When the Nb-Ga compound Nb5Ga (P2/m) is calculated with GGA-PBEsol, the density of states within about 0.4 eV of the Fermi level is 0.879 states/eV per atom and the highest zone-centre vibration of the computed cell is 243.2 cm⁻¹.
We ran rVV10 on ordered SnSe0.25Te1.75 (Cm) (remark: doubtful: it relaxed to a cell whose proportions differ from the given one's by over 8%) and found that its volume is 34.7 Å³ per atom.
We ran r2SCAN meta-GGA on ordered HgSn0.5Si0.5As2 (I-4) (biaxial ε_∥ = -1%, (001) plane) and found that its volume is 26.0 Å³ per atom.
We ran MACE-MPA-0 (machine-learned potential) on La2ZnAgGe2 (lanthanum zinc silver germanide) (P-6m2) and found that its energy of formation is -0.67 eV per atom.